First-principles data

When D022 TaAl3 (I4/mmm, No. 139) (+2.25% shear strain between [100] and [001]) is calculated with GGA-PBEsol (remark: without LO-TO splitting), the highest optical phonon frequency at Γ is 361 cm-1. We ran HSE on W2IrCo (P4/mmm, No. 123) (remark: without LO-TO splitting) and found that its highest optical phonon frequency at Γ is 266 cm-1. When CMn2 (P-3m1, No. 164) is calculated with r²SCAN (remark: without LO-TO splitting), the highest optical phonon frequency at Γ is 579 cm-1. We ran r²SCAN on weberite-type La3TaO7 (+0.5% uniaxial strain along [100]) (remark: without LO-TO splitting) and found that its highest optical phonon frequency at Γ is 845 cm-1.